Q: What does HSE06 hybrid DFT give for TiCuAl2 (Imm2) (in the CoCuAl2 lattice)?
A: The N(E) within ~0.2 eV of E_F is 0.604 states/eV per atom and the Fermi velocity averaged over the Fermi surface is 4.902 10⁵ m/s.

Task: estimate the r2SCAN meta-GGA result for Ag2CdI4 (I-42m) (+1.2% biaxial strain in the (100) plane).
Answer: c-axis length 12.86 Å, mass density 5.105 g/cm3, mean nearest-neighbour distance 2.831 Å, shortest Ag nearest-neighbour distance 2.849 Å, distance from Ag to its farthest first-shell neighbor 2.852 Å and perpendicular strain ε_⊥ along the (100) normal -1.619 %